{"formula": "TiTa2O6", "sg": "P-1", "case": "(01-1) surface", "xc": "r2SCAN meta-GGA", "surface formation energy [J/m²]": 1.4}
{"formula": "Sc3PdAl3Si2", "sg": "P-62m", "case": "(11-21) surface", "xc": "r²SCAN+rVV10", "surface formation energy [J/m²]": 1.6}
{"formula": "HZO (HfZrO₄)", "sg": "P2₁", "case": "(111)-oriented surface", "xc": "r²SCAN+rVV10", "remark": "may be polar", "surface formation energy [J/m²]": 1.8}
{"formula": "Co₁₄Pd (110)", "sg": "P4₂/mnm", "xc": "r2SCAN meta-GGA", "surface formation energy [J/m²]": 2.1}
{"formula": "zinc tin antimonide (ZnSnSb₂)", "sg": "I-42d", "case": "(102)-oriented surface", "xc": "r2SCAN meta-GGA", "surface formation energy [J/m²]": 0.6}
{"formula": "BaAl₂Te₂Se₂ (001)", "sg": "Cccm", "xc": "r²SCAN+rVV10", "surface formation energy [J/m²]": 0.5}
{"formula": "Zr₃P (510)", "sg": "P4₂/n", "xc": "r2SCAN meta-GGA", "surface formation energy [J/m²]": 1.9}
{"formula": "D019 WIr₃ (10-13)", "xc": "r2SCAN meta-GGA", "surface formation energy [J/m²]": 3.2}
{"formula": "PbTiO4", "sg": "I41md", "case": "(321) surface", "xc": "r2SCAN meta-GGA", "surface formation energy [J/m²]": 0.9}
{"formula": "AcTiO₃ (110)", "sg": "Pm-3m", "xc": "r²SCAN+rVV10", "surface formation energy [J/m²]": 1.4}
{"formula": "calcium scandate (CaSc₂O₄)", "sg": "Fd-3m", "case": "(100)-oriented surface", "xc": "r²SCAN+U+rVV10", "surface formation energy [J/m²]": 1.3}
{"formula": "Fe₁₁Ru₅ (110)", "sg": "P4/mmm", "xc": "r2SCAN meta-GGA", "surface formation energy [J/m²]": 2.6}